Compound  Case  Method  Remark  Result
amorphous In-Zn oxide (In:Zn = 1:3)  Zn atom (bonded to 4 O; 3.10 Å from the defect) at interstitial H (charge -1; as H on metal; nearest metals Zn at 1.5 Å, Zn at 1.8 Å, Zn at 2.1 Å, Zn at 2.7 Å and Zn at 3.1 Å)  HSE06 on r2SCAN geometries  such values missed their lab check; a learned potential made the glass; usually not the lowest form at this charge  nuclear quadrupole coupling constant C_Q of ⁶⁷Zn 14.3 MHz
amorphous Ga-Zn oxide (Ga:Zn = 1:2)  Zn atom (bonded to 4 O at 1.94 to 2.04 Å), defect-free, quenched sample 5  LAK on r2SCAN geometries  such values missed their lab check; a learned potential made the glass; the sign means little, as η is near 1  nuclear quadrupole coupling constant C_Q of ⁶⁷Zn 14.3 MHz
amorphous oxide of In and Zn in the atomic ratio 1:2  Zn atom (bonded to 5 O; to 4 O without the defect; 3.40 Å from the defect) at an O vacancy (charge +2; the missing O was bonded to 2 In and 2 Zn; nearest metals In at 2.2 Å, Zn at 2.2 Å, In at 2.3 Å, Zn at 2.8 Å and Zn at 3.4 Å)  LAK on r2SCAN geometries  such values missed their lab check; a learned potential made the glass  nuclear quadrupole coupling constant C_Q of ⁶⁷Zn 32.2 MHz
amorphous oxide of Ga and Zn in the atomic ratio 1:5  Zn atom (bonded to 4 O at 1.87 to 2.17 Å), melt-quench model no. 6, without defects  r2SCAN with semicore states  such values missed their lab check; a learned potential made the glass  nuclear quadrupole coupling constant C_Q of ⁶⁷Zn 36.7 MHz
amorphous In-Zn oxide (In:Zn = 1:5)  Zn atom (bonded to 4 O; 2.98 Å from the defect) at interstitial H (charge +1; as a hydroxyl; nearest metals Zn at 2.3 Å, Zn at 2.4 Å, Zn at 2.6 Å, Zn at 2.7 Å and Zn at 2.8 Å)  DFT (r2SCAN)  such values missed their lab check; a learned potential made the glass; includes a lasting rearrangement of the glass; the sign means little, as η is near 1  nuclear quadrupole coupling constant C_Q of ⁶⁷Zn -15.2 MHz; electric-field-gradient (EFG) asymmetry η 0.99
amorphous mixed oxide of indium, gallium and zinc in the atomic proportions 2:1:2  Zn atom (bonded to 3 O; to 4 O without the defect; 2.29 Å from the defect) at an O vacancy (charge 0; the missing O was bonded to 1 Ga and 3 Zn; nearest metals Zn at 1.2 Å, Ga at 1.9 Å, Zn at 2.3 Å, Zn at 2.6 Å and Zn at 3.6 Å)  HSE06 on r2SCAN geometries  such values missed their lab check; a learned potential made the glass  nuclear quadrupole coupling constant C_Q of ⁶⁷Zn 40.0 MHz
amorphous oxide of Ga and Zn in the atomic ratio 2:1  Zn atom (neighbours O at 1.92, 1.98 and 2.08 Å; H at 1.75 Å; nearest metal Zn at 2.95 Å; 1.75 Å from the defect) at an O vacancy with one H 3.0 Å away (charge -1; as H on metal; the missing O was bonded to 2 Ga and 2 Zn; the metals nearest to the vacant site are Ga at 1.1 Å, Ga at 1.7 Å, Zn at 2.5 Å, Ga at 3.2 Å and Zn at 3.4 Å)  HSE06 on r2SCAN geometries  such values missed their lab check; a learned potential made the glass; metals trap two of the electrons; includes a lasting rearrangement of the glass  nuclear quadrupole coupling constant C_Q of ⁶⁷Zn -21.7 MHz; electric-field-gradient (EFG) asymmetry η 0.78
amorphous mixed oxide of indium, gallium and zinc in the atomic proportions 1:1:4  Zn atom (bonded to 4 O; 3.93 Å from the defect) at an O vacancy with one H 4.2 Å away (charge -1; as H on metal; the missing O was bonded to 4 Zn; the metals nearest to the vacant site are Zn at 1.5 Å, Zn at 1.7 Å, In at 2.1 Å, Zn at 2.7 Å and Zn at 3.3 Å)  HSE06 on r2SCAN geometries  such values missed their lab check; a learned potential made the glass; it may ionize in a larger cell; metals trap two of the electrons, and in HSE06 such forms are almost never as stable as charge +1  nuclear quadrupole coupling constant C_Q of ⁶⁷Zn 16.9 MHz
amorphous oxide of Ga and Zn in the atomic ratio 1:1  Zn atom (bonded to 4 O; 3.24 Å from the defect) at an O vacancy with one H 2.2 Å away (charge -1; as H on metal; the missing O was bonded to 1 Ga and 3 Zn; the metals nearest to the vacant site are Ga at 1.5 Å, Zn at 1.7 Å, Zn at 1.8 Å, Zn at 2.0 Å and Ga at 3.3 Å)  DFT (r2SCAN)  such values missed their lab check; a learned potential made the glass; metals trap two of the electrons  nuclear quadrupole coupling constant C_Q of ⁶⁷Zn -31.3 MHz; electric-field-gradient (EFG) asymmetry η 0.79
amorphous mixed oxide of indium, gallium and zinc in the atomic proportions 2:1:3  Zn atom (bonded to 4 O at 1.86 to 2.06 Å), melt-quench model no. 6, without defects  r2SCAN with semicore states  such values missed their lab check; a learned potential made the glass  nuclear quadrupole coupling constant C_Q of ⁶⁷Zn -22.9 MHz
amorphous oxide of In and Zn in the atomic ratio 2:1  Zn atom (bonded to 4 O; 3.02 Å from the defect) at an O vacancy (charge +2; the missing O was bonded to 3 In; nearest metals In at 2.1 Å, In at 2.5 Å, In at 2.8 Å, Zn at 3.0 Å and Zn at 3.3 Å)  DFT (r2SCAN)  such values missed their lab check; a learned potential made the glass; includes a lasting rearrangement of the glass  nuclear quadrupole coupling constant C_Q of ⁶⁷Zn 31.8 MHz; electric-field-gradient (EFG) asymmetry η 0.28
amorphous mixed oxide of indium, gallium and zinc in the atomic proportions 1:3:6  Zn atom (bonded to 4 O at 1.92 to 2.03 Å), melt-quench model no. 8, without defects  r2SCAN with semicore states  such values missed their lab check; a learned potential made the glass  nuclear quadrupole coupling constant C_Q of ⁶⁷Zn 15.8 MHz